Calculated properties

## NiZnAl in P4₂/mmc
HSE06 hybrid DFT results
remark: without LO-TO splitting
maximum zone-center phonon frequency (no LO-TO splitting): 338 1/cm

## Rb2HfCl2I4 in C2/m, +0.5% uniaxial strain along [100]
r2SCAN meta-GGA results
remark: without LO-TO splitting
maximum zone-center phonon frequency (no LO-TO splitting): 291 1/cm

## Ga3AlBi3N in Pmm2
DFT (PBEsol) results
frequency of the lowest Γ-point optical mode (negative values denote imaginary frequencies): 15.87 1/cm

## AlAgCu₄ in F4̄3m
HSE06 hybrid DFT results
enthalpy of formation: 0.00 eV atom⁻¹

## VNi in P2₁/m, +1.6% uniaxial strain along [010]
MEAM (force field) results
frequency of the lowest Γ-point optical mode (negative values denote imaginary frequencies): 153.4 1/cm

## IrNiCu in I4mm, on the lattice of CoNiCu
HISS results
calculated E_g: 0.00 eV

## Nb2NiSi2 in P4/mbm
DFT (PBEsol) results
enthalpy of formation: -0.61 eV atom⁻¹

## CdBe₃Te₄ in R3m
DFT (PBEsol) results
calculated E_g: 1.13 eV

## Mg₅Au in P4/mmm
MS-B86bl results
density of states N(E) averaged over approximately E_F ± 0.2 eV: 0.369 states/eV per atom

## MgCu3In2 in P-3m1
MACE-MPA-0 (machine-learned potential) results
cell volume per atom: 16.6 Å3/atom

## NbCo₅ in Cmmm, on the lattice of NbIr5
r²SCAN+rVV10 results
density of states N(E) averaged over approximately E_F ± 0.2 eV: 0.960 states/eV per atom
DOS spin polarization near E_F: -9.82 %
max. atomic spin moment m_s: 1.922 μ_B

## MgCdSSe in P3m1, at 2 GPa
r2SCAN meta-GGA results
remark: without LO-TO splitting
maximum zone-center phonon frequency (no LO-TO splitting): 345 1/cm

## In₃AlPN₃ in P3m1
PET-MAD-S 1.6 (machine-learned potential) results
enthalpy of formation: -0.31 eV atom⁻¹

## NbAg₂Au in I4/mmm
DFT (PBEsol) results
cell volume per atom: 16.8 Å3/atom

## CaAuZn₂Ge in I4mm
HSE06 hybrid DFT results
bulk modulus: 72 GPa

## ScCu₄Al in F4̄3m
DFT-LDA results
cell volume per atom: 13.1 Å3/atom

## Hf2V2W3 in R-3m
DFT (PBEsol) results
cell volume per atom: 16.1 Å3/atom

## ScInAl₂N₄ in R3̄m, at 7.5 GPa
HSE06 hybrid DFT results
calculated E_g: 2.69 eV

## Ti₃MoCu₂ in P4/mmm
EAM (force field) results
remark: doubtful: it relaxed to a cell whose proportions differ from the given one's by over 8%
cell volume per atom: 15.4 Å3/atom

## Mg₅ZnO₆ in P4/mmm, +2% biaxial strain in the (001) plane
DFT (PBEsol) results
remark: without LO-TO splitting
maximum zone-center phonon frequency (no LO-TO splitting): 663 1/cm

## CdGa₄Sb₄Se in R3m
HSE06 hybrid DFT results
conduction-band effective mass: 0.04 mₑ

## YCd₂PO₆ in R3̄
DFT (PBEsol) results
cell volume per atom: 11.1 Å3/atom

## RbBeAs in P6̄m2
r2SCAN meta-GGA results
remark: doubtful
harmonic mean of the directional hole effective masses: 0.372 mₑ

## ZrTa2Si2 in P4/mbm
DFT (PBEsol) results
cell volume per atom: 16.2 Å3/atom